DFT results

the Sc₂SeTe₂ (11-20) surface [P-6m2] (film thickness 4.4 Å) was studied in GGA-PBE, where its mean nearest-neighbor separation equals 2.696 Å, its film thickness measured between the outermost atomic centers equals 3.062 Å and its shortest interatomic distance equals 2.498 Å.
Within GGA-PBE, In₄AlP₃As₂ [R3m] (remark: doubtful: the gap is so narrow that the bands may be inverted) is found to have an electron effective mass of 0.03 m₀.